Computed values

When CsIF in I4/mmm, No. 139 (in the CsBrF lattice) is calculated with r2SCAN+rVV10, the theoretical energy gap is 2.7 eV.
We ran PBEsol on Mg₂Cd₂Zn₂Se₅S in C2, No. 5 and found that its mh* (harmonic average over directions) is 0.323 m_e, its G_VRH is 18.63 GPa, its Hill-averaged Young's modulus is 50.28 GPa, its highest zone-center phonon frequency of the computed cell is 327.9 cm⁻¹, its mixing energy relative to MgCdZnS₃ and MgCdZnSe₃ in the Imm2 structure is -0.305 meV/atom and its ν_VRH is 0.350.
We ran r²SCAN on ordered Mg₀.₂₅Hg₀.₇₅S₀.₂₅Se₀.₅Te₀.₂₅ in Cm, No. 8 ((100) in-plane biaxial strain of +1.2%) and found that its cell length a is 8.693 Å, its cell length b is 8.813 Å, its c-axis lattice parameter is 7.605 Å, its calculated density is 6.625 g/cc, its avg. NN distance rNN is 2.591 Å and its minimum first-shell coordination distance d_min of Te is 2.801 Å.
When AsSeCl in P2₁/m, No. 11 is calculated with LDA, the conduction-band effective mass is 0.26 m_e.
When Pb₃CdSe₄ in C2/m, No. 12 ((010) in-plane biaxial strain of -2.25%) is calculated with r²SCAN, the min. optical phonon freq. at Γ (imag. as negative) is 45.26 cm⁻¹.
When GaAl₂As₂P in Cm, No. 8 is calculated with PBEsol, the mean atomic volume is 22 Å³ per atom.
When InAlP2 in P-4m2 (+3% biaxial strain in the (001) plane) is calculated with PBEsol (remark: without LO-TO splitting), the maximum zone-center phonon frequency (no LO-TO splitting) is 395 cm⁻¹.
We ran PBEsol on ordered Cd₀.₅Zn₀.₅Se₀.₅Te₀.₅ in R3m, No. 160 and found that its enthalpy of formation is -0.4 eV per atom.